Computed values

6-atom indium nucleus on the clean monoclinic HfO2(-111) surface, adsorbed without reacting with the surface by DFT-PBEsol (remark: the same calculation in r2SCAN+rVV10 missed its lab check; a larger cell may hold a lower, longer shape; the flat form isn't level) → energy of the heaped or upright form less the flat-lying form 0.12 eV
6-atom Cu cluster on the bare TaC(100) surface, adsorbed without reacting with the surface by DFT-PBEsol (remark: the same calculation in r2SCAN+rVV10 missed its lab check) → energy of the heaped or upright form less the flat-lying form -0.17 eV